{"compound": "Fr2CrF5", "space_group": "P4/mmm", "method": "r2SCAN+U", "electron effective mass m_n* (density of states) [m0]": 4.9, "CB effective density of states at 300 K [cm^-3]": 2.7e+20, "energy of the next same-spin conduction band above the lowest conduction band [eV]": 1.05, "m_h* [m0]": 15, "effective hole mass for density of states calculations [m0]": 8.5, "effective valence band density of states (300 K) [cm^-3]": 6.3e+20}